Calculated properties

At the r²SCAN on HSE06 geometries level, Zr on Al's site in α-Al2O3 (R-3c) (charge -1, spin 1, about C3 symmetry, nucleus: Al with 6 O at 1.84 to 1.97 Å, 4.76 Å from the atom with the most spin, mean of 3 alike) (remark: the sign means little, as η is near 1) shows a quadrupole coupling eQVzz/h of ²⁷Al of 2.02 MHz.
At the r²SCAN on HSE06 geometries level, Al on the N site in 2H-AlN (charge +3, spin 1/2, about C1 symmetry, nucleus: Al with 4 N at 1.87 to 1.91 Å, 4.68 Å from the atom with the most spin) (remark: this charge is never the stable one) shows a quadrupole coupling eQVzz/h of ²⁷Al of -3.64 MHz and a net spin on the atom (in its Voronoi cell) of 0.010 electrons.